First-principles data

LiYbBO3 (P21/c) | r²SCAN | atomic volume: 10.7 A^3/atom
C32H26O8 (P-1) | r²SCAN+rVV10 | formation energy relative to the convex hull: 207 meV/atom | cohesion energy: 5.23 eV per atom | density ρ: 1.51 g cm⁻³
Ca2LaRuC4 (C2/m) | r²SCAN | C44: 23.9 GPa | C55: 46.6 GPa | C66: 13.5 GPa | C15: -47.3 GPa | C25: 6.5 GPa | C35: 21.2 GPa
Y3Pt4Ge4 (Immm) | r²SCAN | average Bader volume per Y atom: 14.7 Å3 | average Bader volume per Pt atom: 22.0 Å3 | average Bader volume per Ge atom: 18.1 Å3
TiVS4 (C2/m) | r²SCAN+rVV10 | interband ε_2 averaged over 800–2500 nm: 14
Ca3Pd2Zn2P4 (P-3m1) | r²SCAN | formation energy: -0.99 eV per atom
C16H20Mo6N6NiO22 (P-1) | r²SCAN+rVV10 | average Bader charge of Ni: 1.40 e | average Bader charge of Mo: 2.78 e | average Bader charge of C: 0.25 e | average Bader charge of O: -1.03 e | average Bader charge of N: -0.97 e | average Bader charge of H: 0.31 e
K2CaMgP2 (Ibam) | r²SCAN+rVV10 | principal EFG component V_zz at the K site: -1.69 ×10²¹ V/m² | asymmetry parameter of the electric field gradient at K: 0.46 | K quadrupolar coupling magnitude: 2.47 MHz | highest K NQR frequency: 1.28 MHz | principal EFG component V_zz at the Ca site: 2.85 ×10²¹ V/m² | asymmetry parameter of the electric field gradient at Ca: 0.43
CaBi2O4 (Imma) | r²SCAN | formation energy relative to the convex hull: 119 meV/atom | cohesion energy: 4.33 eV per atom | density ρ: 7.30 g cm⁻³ | formation energy per atom including spin-orbit coupling: -1.625 eV per atom
BiPaSi2O8 (I-4m2) | r²SCAN | nearest-neighbour bond length d(Si–O): 1.63 Å | nearest-neighbour bond length d(Pa–O): 2.28 Å | nearest-neighbour bond length d(Bi–O): 2.35 Å
HfNbAs2Te2 (Imm2) | r²SCAN | colour parameter L*: 72 | colour parameter a*: 1 | CIELAB yellow-blue coordinate b*: -3 | metric chroma C*_ab: 3
ZrTi5Ga3 (P63/mcm) | r²SCAN | net magnetization: 0.00 Bohr magnetons per atom